Calculations on Bi2InRh3 (space group P6/mmm, hexagonal) with rev-vdW-DF2 yield an E_form of -0.09 eV per atom.
With r2SCAN meta-GGA, we obtain for V4Ti2C5 (space group R-3m, rhombohedral) an E_form of -0.70 eV per atom.
Calculations on Bi6TeO12 (space group C2/m, monoclinic) with r2SCAN meta-GGA yield an E_form of -1.20 eV per atom.
Calculations on OsV3N (space group Pm-3m, cubic) with r2SCAN meta-GGA yield an E_form of -0.63 eV per atom.
With r²SCANh, we obtain for Na3AgAu2Se3 (space group C2/m) an E_form of -0.74 eV per atom.
With optB86b-vdW, we obtain for TaSi2P4 (space group R3m, rhombohedral) an E_form of -0.32 eV per atom.
Calculations on HfMnBiO5 (space group Pbam, orthorhombic) with r²SCAN+U yield an E_form of -2.45 eV per atom.
Calculations on AlLiSiS4 (space group I-4, tetragonal) with r²SCAN+rVV10 yield an E_form of -1.16 eV per atom.
With r²SCAN+U, we obtain for Ti3O4 (space group Pnma, orthorhombic) an E_form of -2.95 eV per atom.
With r2SCAN meta-GGA, we obtain for PaTcGe (space group Pnma) an E_form of -0.57 eV per atom.
With r2SCAN meta-GGA, we obtain for Pd5Ag3Au4 (space group Pmm2) an E_form of -0.12 eV per atom.
Calculations on magnesium tetraboride (space group P6/mmm, hexagonal) with r²SCAN+rVV10 yield an E_form of 0.13 eV per atom. In experiments on MgB4 (Pnma), the formation enthalpy is -25.1 kcal/mol (298 K, high-temperature equilibrium).